Computed values

Crystal  System  Method  Remark  Quadrupole coupling C_Q of ¹⁷O [MHz]
InGaZnO<sub>4</sub> (amorphous)  O atom (bonded to 2 In, 1 Ga and 1 Zn; 2.85 Å from the defect) at an O vacancy holding two H (charge 0; as two H on metals; the missing O was bonded to 2 In and 1 Zn; nearest metals In at 2.0 Å, In at 2.4 Å, Zn at 3.2 Å, Ga at 3.3 Å and Ga at 3.6 Å)  HSE06 on r²SCAN geometries  such values missed their lab check; a learned potential made the glass  -2.40